* OH-terminated α-Al₂O₃(0001) with 15.3 bridging OH nm⁻², band of the bend of CH bonded to two C and Ru (the 4th highest in wavenumber of 5 such; 2 modes per cell) at the reacting site after the step O-H* + Ru(EtCp)2 → O-Ru(EtCp)* + EtCpH, simulation cell of 1.4 nm²: rev-vdW-DF2 (remark: such values missed their lab check in r2SCAN+rVV10; the product may have lower forms) harmonic vibrational frequency (intensity-weighted average) 869 1/cm
* amorphous SiO₂ with an OH coverage of 4.1 nm⁻², etch step (*O)2SiF2 + HF(g) + NH3(g) → (*O)SiF3 + *OH + NH3(g) (HF breaking the Si-O back bond, with NH3 as the proton's relay), starting geometry around one Si atom: Si-F bonds of 1.58 and 1.58 Å, Si-O bonds of 1.59 and 1.61 Å, in a cell of 1.45 nm²: ωB97M-V//r²SCAN+rVV10 with a CCSD(T) cluster correction (remark: not checked against measurements; one patch of a glass that a learned potential made; one site of one small amorphous model; the reference surface relaxed to a lower form; the surface is metastable, as it has a lower form) reaction energy from the separated reactants to the separated products -0.26 eV
* nickel monosilicide (space group #62), Pt_Ni-H_i pair, MnP prototype, 96-site cell, d = 3.73 Å, non-overlapping host neighbour shells, H neighbours: 3 Ni + 2 Si: r²SCAN (remark: not checked against measurements) E_bind (> 0 attractive, < 0 repulsive) 0.002 eV
* SiHCl₃(ads) → SiCl₃(ads) + H(ads) on Mo₃Si(110) (Si termination, F precoverage 14.8 nm⁻²), A = 1.35 nm²: rev-vdW-DF2 (remark: this method missed its lab check on clean surfaces' barriers; the surface itself rearranges; the layer rearranges into a lower form than its reference; the layer has a lower arrangement that the search missed; counts from the reactant's rearranged layer; the top may be too high, as its layer is in a higher form than the reactant's; may include a further rebuilding of the surface; the barrier may be too low, as DFT didn't follow the whole path) forward activation barrier from the adsorbed reactant 1.42 eV
* B4 zinc oxide, silver replacing zinc complexed with a vacancy on the zinc sublattice, charge 0, spin 1/2, about Cs symmetry, nucleus: O with 3 Zn at 2.01 Å, with the most spin: r²SCAN on HSE06 geometries ¹⁷O quadrupolar coupling constant C_Q -7.55 MHz, site spin magnetisation (Voronoi-cell integration) 0.600 electrons
* a Ge vacancy near the interface of SiO2 on Si0.75Ge0.25(110) strained to Si, 2.8 Å into the Si0.75Ge0.25 from interface 1, at a site bonded to 4 Si: r²SCAN (remark: one site in one model; one charge is only metastable; a nearby site is lower; a lower state of another sort isn't counted; the same calculation in HSE06 missed its lab check) trap energy E_T − E_V for the -1/-2 transition, with respect to the Si₀.₇₅Ge₀.₂₅ valence band 0.65 eV
* amorphous ZrSiO₄ with one added Mg atom, charge q = +2, E_F − E_VBM = E_g/2, mean of the per-cell minimum-energy sites: r²SCAN (remark: not checked against measurements; a learned potential made the glass) formation energy in the Mg-rich limit (bulk Mg reference) -3.71 eV, E_sol (ref. free Mg atom) -5.42 eV
* diamond-cubic germanium (space group #227), manganese at an interstitial site, at the measured lattice, charge +1, spin 2, about C3v symmetry, nucleus: Ge with 4 Ge at 2.45 to 2.51 Å and 1 Mn at 2.86 Å, 2.86 Å from the atom with the most spin, mean of 3 alike: PBEsol on HSE06 geometries (remark: the isotropic part lacks core polarization) a_iso(⁷³Ge) -2.88 MHz, anisotropic ⁷³Ge hyperfine coupling constant b (A∥ = a + 2b) -0.70 MHz
* amorphous indium gallium zinc oxide with an atomic ratio of In:Ga:Zn = 2:1:3, Ga atom (neighbours O at 1.83, 1.93 and 1.93 Å; H at 1.59 Å; nearest metal Zn at 2.80 Å; 1.59 Å from the defect) at an O vacancy holding one H (charge -1; as H on metal; the missing O was bonded to 2 In and 1 Ga; nearest metals Ga at 2.0 Å, In at 2.4 Å, In at 2.4 Å, Zn at 3.1 Å and Ga at 3.1 Å): LAK on r²SCAN geometries (remark: such values missed their lab check; a learned potential made the glass; it may ionize in a larger cell; metals trap two of the electrons, and in HSE06 such forms are almost never as stable as charge +1; includes a lasting rearrangement of the glass) ⁷¹Ga QCC (C_Q) 25.9 MHz, asymmetry η_Q of the quadrupole coupling tensor 0.53
* gaseous B(SiH3)3, name: tris(silyl)borane: binary-encounter-Bethe (BEB) theory on G0W0 levels//ωB97X-D3(BJ) (remark: this method missed its lab check) maximum total EI cross section 16.4 Å²
* single N atom inserted into amorphous W₆₄B₂₀N₁₆, avg. over cells, w/o ZPE: PBEsol on rescaled r²SCAN geometries (remark: not checked against measurements; a site's energy may be too low, if the glass itself settled; a most stable site has a host atom moved to another place, and a lower one may have been missed; a cell of the glass isn't fully settled; a learned potential made the glass) solution energy E_s per dissolved atom at the energetically preferred site, from N₂ gas -1.46 eV
* V_O+NH near the interface of amorphous SiO₂ on amorphous InGaZnO₄, z = 1.6 Å into amorphous SiO₂, with z = 0 at interface 1: TASK (remark: one site in one model; shallow levels aren't counted) equilibrium charge state over the entire bandgap of amorphous InGaZnO₄ 0.00 e